Simulation summary

[r²SCAN+U] Cr2TiO5 [Cmcm]: computed lowest direct bandgap = 1.84 eV
[HSE06] Ca3AlSb3 [Pnma]: computed lowest direct bandgap = 0.80 eV [measured: band gap = 0.65 eV]
[HSE06] CaCdSi2P4 [I-4]: computed lowest direct bandgap = 1.58 eV, computed electronic band gap E_g with SOC included = 1.58 eV
[HSE06] monoclinic monocalcium gallate: computed lowest direct bandgap = 4.88 eV, computed electronic band gap E_g with SOC included = 4.88 eV
[HSE06] Zn3SeS2 [No. 156]: computed lowest direct bandgap = 2.62 eV, computed electronic band gap E_g with SOC included = 2.49 eV, mass density = 4.47 g/cc, signed distance to the hull of all other phases (positive above) = 11 meV atom⁻¹
[HSE06] In2Mg3S6 [No. 12]: computed lowest direct bandgap = 2.65 eV, computed electronic band gap E_g with SOC included = 2.28 eV, mass density = 3.71 g/cc, signed distance to the hull of all other phases (positive above) = 75 meV atom⁻¹
[HSE06+D3] lead disulfide [No. 186]: computed lowest direct bandgap = 1.02 eV, mass density = 6.57 g/cc, signed distance to the hull of all other phases (positive above) = 392 meV atom⁻¹
[HSE06] WYN2 [No. 2]: computed lowest direct bandgap = 0.76 eV, computed electronic band gap E_g with SOC included = 0.29 eV